First-principles data

| formula | system | theory | remark | zinc-67 quadrupolar coupling C_Q [MHz] |
|---|---|---|---|---|
| amorphous InGaZnO4 quenched at 3 K/ps | Zn atom (bonded to 5 O at 1.88 to 2.47 Å), defect-free, melt-quenched sample 3 | LAK on r2SCAN geometries | such values missed their lab check; a learned potential made the glass | -27.3 |
| amorphous In-Ga-Zn oxide (In:Ga:Zn = 1:3:6) | Zn atom (bonded to 4 O at 1.94 to 2.02 Å) (the higher in coupling of 2 such), defect-free, quenched sample 3 | HSE06 on r2SCAN geometries | such values missed their lab check; a learned potential made the glass | -16.7 |